- MoRu2 [P-6m2]: vdW-DF3-opt2 density of states within about 0.2 eV of the Fermi level 0.948 states/eV per atom
- ZnCuAg4 [C2/m]: r²SCAN (remark: without LO-TO splitting) highest zone-center phonon 186 cm⁻¹
- tetragonal PtCu [No. 129]: WC density of states within about 0.2 eV of the Fermi level 0.817 states/eV per atom, mean Fermi velocity 4.265 10⁵ m/s
- orthorhombic GaGe [No. 36]: GGA-PBEsol formation energy 0.06 eV per atom